Computed values

Sc2InGaO6 (P-3m1) (uniaxially strained by -1% along [0001]) was studied in HSE, where its calculated bandgap equals 3.8 eV.
Cu3Au3Ga2 (Fmmm) was studied in HSE (remark: doubtful: it relaxed to a cell whose proportions differ from the given one's by over 8%), where its enthalpy of formation equals -0.1 eV per atom.
Within HSE03, ruthenium disulphide (Pnnm) is found to have a calculated bandgap of 1.7 eV. In experiments on RuS2 (Pa-3), the band gap is 1.4 eV.
Sc2InN3 (Immm) ((010) plane strained biaxially by +1.6%) was studied in r²SCAN, where its strain energy E_s equals 6.385 meV atom⁻¹ and its average in-plane normal stress (+ tensile, − compressive) equals 5.455 GPa.